DFT results

* Ti3Te(111) (space group No. 221), slab thickness = 14.1 Å: PET-OMat-S (machine-learned potential) surface energy σ 1.1 J m-2
* Ti2Ni3Si4 (space group No. 164), Ta substituting for Ti (TaTi), 1/8 substitution: HSE06 DOS within ~0.4 eV of EF 0.278 states/eV per atom
* InTaOBr4 (space group C2): rVV10 E_form -1.5 eV atom⁻¹
* InGa3Al8As12 (space group No. 8): r2SCAN hole effective mass (harmonic mean over directions) 0.222 m0, enthalpy of mixing ΔH_mix from the Imm2 end members InAl2As3 and GaAl2As3 2.387 meV per atom
* RuRh2Pt(100) (space group No. 119), slab thickness = 7.6 Å: r2SCAN work function 5.2 eV
* Pd2PtCu2 (space group No. 6): PBEsol crystal density 13.15 g/cm³, mean nearest-neighbour distance 2.573 Å, a-axis length 4.664 Å, lattice parameter b 2.692 Å, c 10.88 Å, β angle of the conventional unit cell 98.39 deg
* CaMgAu2 (space group P4/mmm): PBEsol bulk modulus B 72 GPa
* Sr6ZnBi2(10-10) (space group No. 189), slab thickness = 22.9 Å: r2SCAN work function 2.5 eV
* HfNbAg, film with its surfaces parallel to the (100) planes, thickness of about 8 Å, with substitution of the outermost Ag by Au: HSE06 calculated Eg 0.0 eV
* B20 nickel monosilicide, Au substituting for Si (AuSi), 1/16 substitution: PET-OMAD-S (machine-learned potential) ΔE_sub -0.3 eV
* InGaAlSb3 (space group No. 156), Ge substituting for In (GeIn) (site 1 of 2), 1/6 substitution: r2SCAN (remark: doubtful) ΔE_sub 1.1 eV
* Ba4Rh2AuZn(11-20) (space group No. 187), slab thickness = 11.3 Å: HSE06 DOS within ~0.2 eV of EF 0.507 states/eV per atom
* In5Al3Sb8 (space group No. 6), neutral vacancy on the Sb sublattice (VSb) (site 5 of 8), 32-atom supercell, referenced to the pure elements: r2SCAN energy of formation 2.6 eV
* K2CdSbH (space group P21/m), (100) surface, 14.1 Å film: HSE06 electron affinity (EA) 0.9 eV
* Ca2MnBiO6(010) (space group No. 12), slab thickness = 5.6 Å: HSE06 (remark: not the ground state) net spin moment 0.2 Bohr magnetons per atom
* Ag3Cu4(11-20) (space group No. 166), slab thickness = 4.1 Å: WC (remark: doubtful: the k-mesh, or the interpolation on it, may be too coarse) DOS within ~0.2 eV of EF 0.267 states/eV per atom
* CaAg2In5 (space group No. 71), Zn substituting for Ag (ZnAg), 1/6 substitution: vdW-DF-cx (remark: doubtful: it includes the strain energy of another functional's geometry) ΔE_sub 0.2 eV
* Sc3GaO (space group No. 221): HSE06 DOS within ~0.4 eV of EF 0.518 states/eV per atom
* Sc2Ge2Te5 (space group No. 8): r2SCAN calculated Eg 0.8 eV
* K2Li2ThS4 (space group No. 12): PBEsol polycrystalline shear modulus in the Voigt-Reuss-Hill approximation 16.52 GPa, Hill-averaged Young's modulus 42.55 GPa, Poisson's ratio (Hill) 0.288, vL (polycrystal) 3.962 km/s, transverse wave speed cT in a polycrystalline solid 2.161 km/s
* Cu2B2S3Se (space group C2), Te substituting for S (site 2 of 2), 1 in 12: rVV10 (remark: doubtful: it includes the strain energy of another functional's geometry) ΔE_sub 1.8 eV
* pentatantalum trisilicide (space group No. 69): r2SCAN+rVV10+SOC DOS within ~0.4 eV of EF 0.342 states/eV per atom
* Au2CuZn4(0001) (space group No. 166), slab thickness = 6.8 Å: r2SCAN work function 4.0 eV
* AuCu2(001) (space group No. 141), slab thickness = 5.7 Å: v2-sregTM (remark: doubtful) work function 4.8 eV